First-principles data

Within r2SCAN with HSE06 band edges, Mg-site Li (LiMg) in double perovskite calcium magnesium tungstate is found to have a zero-phonon transition energy for electron capture by the q = 0 defect of 3.69 eV, a lattice relaxation energy for electron capture by the 0 charge state of 1.47 eV, a mean phonon energy ħω for electron capture at q = 0 of 53 meV, a lower limit of the Huang-Rhys parameter for electron capture at q = 0 of 27.9, a classical barrier for electron capture by multiphonon emission at a center of charge 0 of 0.84 eV and an emission maximum assuming radiative electron capture by a center of charge 0 of 2.22 eV.
Within DFT-r2SCAN, the (001) surface of Rb2BiMoO4(PO4) in Ibca (ending in 2 O over Mo) is found to have a surface relaxation Δz of the outer O atoms (relative to the slab center, outward positive) of -0.06 Å.
A neutral vacancy on the O sublattice (VO) in CaCuO2 in Cmmm (Wyckoff position 4h (0.25, 0, 0.5), in the O-rich limit) was studied in DFT-r2SCAN (remark: Another defect let the crystal relax to a form that is 9 meV per atom lower, so the crystal is unstable at 0 K, and these numbers are for the undistorted form), where its E_f (unrelaxed) equals 3.47 eV and its change in total magnetization equals 2 μB.
Interstitial F next to interstitial H in CaF2 in Fm-3m was studied in DFT-HSE06 (remark: the host may rearrange around F_i(+1)), where its binding energy Eb (energy cost of separating the pair) for Fermi level at the host's own trapped hole's level equals -0.17 eV.
Within DFT-HSE06, Ge-site B (BGe) in Sr2AlGeP in P21/m is found to have a (0/-) acceptor level above the valence band of 0.38 eV and a (0/-) acceptor level below the conduction band of 0.30 eV.
Within r2SCAN+U, the (1 1 0) surface plane of NaMnGe2O6 in C2/c (O termination above MnO) is found to have a surface relaxation Δz of the outer O atoms (relative to the slab center, outward positive) of 0.04 Å.
The (1 0 0) surface plane of Sr4Zn3Al in Pmm2 (Sr2ZnAl termination above Sr2Zn2) was studied in DFT-r2SCAN, where its work function Φ equals 2.8 eV.
Within DFT-HSE06, the (0 1 0) surface plane of BaF4 in P21/m (BaF4 termination above BaF4, from the bulk band edges) is found to have an ionization energy of 8.6 eV.
Within DFT-HSE06, a vacancy on the Ga sublattice (VGa) in Y3GaS6 in Cmc21 is found to have a (3+/+) transition level above the valence band of 0.51 eV, a (3+/+) transition level below the conduction band of 2.59 eV, a (+/-) transition level above the valence band of 1.31 eV, a (+/-) transition level below the conduction band of 1.79 eV, a (-/3-) transition level above the valence band of 1.64 eV and a (-/3-) transition level below the conduction band of 1.45 eV.
The (1 0 0) surface plane of stephanite (Ag5SbS4) (S termination above 2 Ag, from the bulk band edges) was studied in DFT-r2SCAN, where its ionization energy equals 5.3 eV.
Within DFT-r2SCAN, the (11-21) surface plane of SmAgSi in P-62m (2 Si termination above 2 Sm) is found to have a work function Φ of 3.8 eV.
S-site F (FS) in anorpiment (arsenic trisulfide) (2i site, fractional coordinates 0.31, 0.78, 0.62, growth regime where this defect forms most readily) was studied in r2SCAN+rVV10 with HSE06 band edges, where its formation energy (EF = Eg/2) equals 1.12 eV.
The (010) surface of Ba4InO in Cmcm (ending in 2 Ba over In) was studied in r2SCAN+rVV10, where its surface energy γ equals 0.4 J/m2.
A S self-interstitial (S_i) in YIn3S6 in P21/m was studied in DFT-HSE06, where its (2+/0) transition level above the valence band equals 0.84 eV and its (2+/0) transition level below the conduction band equals 1.14 eV.
A vacancy on the O sublattice (VO) in dolomite calcium magnesium carbonate was studied in r2SCAN with HSE06 band edges, where its number of unpaired electrons per defect of charge +2 equals 0.00, its number of unpaired electrons per defect of charge +1 equals 1, its number of unpaired electrons per defect of charge 0 equals 0.00, its number of unpaired electrons per defect of charge -1 equals 1 and its number of unpaired electrons per defect of charge -2 equals 0.00.
Within DFT-r2SCAN, the (1 1 -1) surface plane of pentavanadium octasulfide in C2/m (S termination above S and V) is found to have a surface energy γ of 0.5 J/m2.
Within r2SCAN with HSE06 band edges, As-site O (OAs) in chalcopyrite BeSnAs2 in I-42d is found to have a (+/0) donor level above the valence band of 0.03 eV, a (+/0) donor level below the conduction band of 1.31 eV, a (0/-) acceptor level above the valence band of 0.09 eV, a (0/-) acceptor level below the conduction band of 1.24 eV, a (-/2-) double acceptor level above the valence band of 0.98 eV and a (-/2-) double acceptor level below the conduction band of 0.35 eV.
The (0 0 1) surface plane of Rb3Mn2Cl7 in I4/mmm (Cl termination above Rb, from the bulk band edges) was studied in r2SCAN+U+rVV10, where its E_vac − E_CBM equals 1.1 eV.
Within DFT-r2SCAN, the (10-11) surface plane of Sr2PtCuP2 in P-6m2 (Cu termination above P) is found to have a work function Φ of 3.8 eV.
Within DFT-r2SCAN, the (010) surface of EuNiSi2 in Cmcm (ending in half a plane of Eu over Ni and, on the other side, ending in half a plane of Eu over Si) is found to have an average surface energy of 1.58 J/m2 and an azimuthally averaged mean surface stress (tensile > 0) of 1.0 N/m.
Within r2SCAN with HSE06 band edges, O-site F (FO) in Zn4B6O13 in I-43m (24g site at (0.14, 0.14, 0.42), under growth conditions most favorable to the defect) is found to have a formation energy (EF = Eg/2) of 0.05 eV.
A random alloy of Cu0.1Ag0.9GaTe2 in I-42d was studied in DFT-HSE06, where its calculated electronic band gap equals 1.2 eV.
The (0001) surface of BaIn2P2 in P63/mmc (ending in half a plane of Ba over P) was studied in r2SCAN+rVV10 (remark: The ionisation energy lies outside the usual range, so it may be wrong), where its empty surface state depth below EC equals 0.78 eV and its mean in-plane tensile surface stress equals 0.7 N/m.
Within DFT-r2SCAN, the (1 0 0) surface plane of CoGeS in P21/c (Ge termination above Co, from the bulk band edges) is found to have an ionization energy of 4.4 eV.
Within r2SCAN with HSE06 band edges, a H interstitial defect (H_i) in CdBeSe2 in Pna21 (in the growth environment that most promotes this defect) is found to have a formation energy (EF = Eg/2) of 2.09 eV.
Within DFT-HSE06, the (10-14) surface plane of BaZn(CO3)2 in R-3 (O termination above O and CO, from the bulk band edges) is found to have an E_vac − E_CBM of 1.4 eV.
The Ca-Si pair (CaGa–SiGa) in hexagonal gallium nitride was studied in DFT-r2SCAN, where its (+/0) donor level above the valence band equals -0.13 eV.
Copper dissolved at low concentration in La2Rh3Au4 in Fmmm was studied in DFT-r2SCAN (remark: it replaces Rh), where its enthalpy of solution at saturation equals -0.18 eV and its volume change ΔV equals -3.0 Å³ per solute atom.
A neutral vacancy on the Ca sublattice (VCa) in Ca2PdGa in R3m (under Ca-rich growth conditions, 3a site at x = 0, y = 0, z = 0) was studied in r2SCAN+rVV10, where its E_f (unrelaxed) equals 2.25 eV.
The (1 0 1) surface plane of Ba3Fe2O6 in I4/mmm (FeO termination above O) was studied in r2SCAN+U, where its surface relaxation Δz of the outer Fe atoms (relative to the slab center, outward positive) equals -0.19 Å and its surface relaxation Δz of the outer O atoms (relative to the slab center, outward positive) equals 0.04 Å.
In-site Mg (MgIn) in InAsS3 in Pnma was studied in r2SCAN+rVV10 with HSE06 band edges, where its (+/-) transition level above the valence band equals 0.66 eV and its (+/-) transition level below the conduction band equals 1.00 eV.
Ag diffusing interstitially in 3C-silicon carbide (1+ charge state) was studied in CCSD(T) embedded in RPA+ (remark: this method missed its lab check), where its migration energy for three-dimensional diffusion equals 1.27 eV.